Calculated properties

restructured amorphous Al<sub>2</sub>O<sub>3</sub> surface bearing OH groups following uptake of 3.6 HF per nm², 1.11 nm² cell
functional: r2SCAN+rVV10
remark: a rebuilt layer, which a real surface needn't reach; from a provisional projection; one patch of a glass that a learned potential made
initial mean ICOHP of intact O–Al backbonds, surface O later bonded to 1 added H: -4.98 eV
avg. ICOHP (O–Al back bonds, intact), after modification, surface O bound to 1 added H: -4.67 eV

Cl-adsorbed RuAl(110) (θ = 16.0 Cl/nm², initially adsorbate-free surface), 1.00 nm² cell
functional: r2SCAN+rVV10
remark: a rebuilt layer, which a real surface needn't reach; from a provisional projection; r2SCAN+rVV10's magnetism here may be an artefact
initial mean ICOHP of intact Ru–Al backbonds, surface Ru later bonded to 2 added Cl: -1.92 eV
avg. ICOHP (Ru–Al back bonds, intact), after modification, surface Ru bound to 2 added Cl: -1.69 eV

F-covered Al(110) at a coverage of 6.7 F atoms/nm², starting from the clean surface, 0.90 nm² cell
functional: r2SCAN+rVV10
remark: a rebuilt layer, which a real surface needn't reach; from a provisional projection
mean ICOHP in the starting surface of the aluminum–aluminum back bonds that remain intact, surface Al subsequently bonded to 1 added F: -2.07 eV
avg. ICOHP (Al–Al back bonds, intact), after modification, surface Al bound to 1 added F: -2.00 eV

H-adsorbed NiAl(110) (θ = 8.7 H/nm², initially adsorbate-free surface), 0.92 nm² cell
functional: r2SCAN+rVV10
remark: from a provisional projection
initial mean ICOHP of intact Ni–Al backbonds, surface Ni later bonded to 2 added H: -1.56 eV
avg. ICOHP (Ni–Al back bonds, intact), after modification, surface Ni bound to 2 added H: -1.30 eV

HCl/AlN(10-10) (9.7 molecules nm⁻² adsorbed on the clean surface), 0.93 nm² cell
functional: r2SCAN+rVV10
remark: a rebuilt layer, which a real surface needn't reach; from a provisional projection
initial mean ICOHP of intact N–Al backbonds, surface N later bonded to 1 added H: -6.42 eV
avg. ICOHP (N–Al back bonds, intact), after modification, surface N bound to 1 added H: -5.47 eV